First-principles data

Crystal, Symmetry, Case, Functional, Remark, Result
3C-CSi, F-43m, "O_C-V_Si, lowest-energy configuration for each charge state", DD-r2SCAN, not checked against measurements, "algebraically smallest eigenvalue of Pij, the elastic dipole tensor, in the -1 charge state with EF at the valence-band edge (positive if the crystal expands) -6.1 eV; middle of the three eigenvalues of the elastic dipole P, charge state q = -1, Fermi level pinned at the VBM, P > 0 for expansion 0.6 eV; highest principal component of the elastic dipole tensor, P_max (charge state -1, Fermi level at the valence band maximum, positive for expansion of the host) 3.0 eV"
baddeleyite-type HfO2, -, "Si_Hf-W_Hf, lowest-energy configuration for each charge state", r2SCAN, not checked against measurements, "algebraically smallest eigenvalue of Pij, the elastic dipole tensor, in the +2 charge state with EF at the valence-band edge (positive if the crystal expands) -21.0 eV; middle of the three eigenvalues of the elastic dipole P, charge state q = +2, Fermi level pinned at the VBM, P > 0 for expansion -7.6 eV; highest principal component of the elastic dipole tensor, P_max (charge state +2, Fermi level at the valence band maximum, positive for expansion of the host) -0.6 eV"
wurtzite GaN, P63mc, "Mn on Ga's site next to P on N's site, in its lowest form at each charge", DD-r2SCAN, not checked against measurements, lowest eigenvalue of the elastic dipole tensor in charge state 0 (positive for lattice expansion) 10.9 eV; median of the three elastic dipole tensor eigenvalues for the defect with charge 0 (positive when the crystal tends to expand) 22.8 eV; largest principal value of the elastic dipole tensor in charge state 0 (positive for lattice expansion) 22.8 eV
sapphire (Al2O3), -, "Hf_Al-Y_Al, lowest-energy configuration for each charge state", DD-r2SCAN, the supercell may bias an open shell's anisotropy; not checked against measurements, lowest eigenvalue of the elastic dipole tensor in charge state 0 (positive for lattice expansion) 30.8 eV; median of the three elastic dipole tensor eigenvalues for the defect with charge 0 (positive when the crystal tends to expand) 50.2 eV; largest principal value of the elastic dipole tensor in charge state 0 (positive for lattice expansion) 50.2 eV